Simulation summary

SnF₄(001), top Sn atom (originally bonded to 6 F), A = 1.65 nm² per surface cell by r2SCAN+rVV10 => Bader charge of the Sn atom 2.87 e, length of the Sn atom's shortest bond to the surface 2.03 Å